Within SCAN+rVV10, WNi (#221) is found to have a density of states within about 0.2 eV of the Fermi level of 1.304 states/eV per atom and a mean Fermi velocity of 3.245 10⁵ m/s.
Sr2CuO3 (Immm) was studied in BLYP, where its density of states within about 0.2 eV of the Fermi level equals 0.118 states/eV per atom.
SrBaLiO6At (#216) was studied in PBEsol, where its shear modulus (Hill average) equals 49.07 GPa, its Young's modulus (Hill average) equals 123.5 GPa, its elastic constant C11 equals 132.4 GPa, its elastic constant C12 equals 61.30 GPa and its elastic constant C44 equals 60.89 GPa.
Within rVV10, C2H2Cl4 (#14) (at 1.5 GPa) is found to have a calculated band gap of 4.65 eV.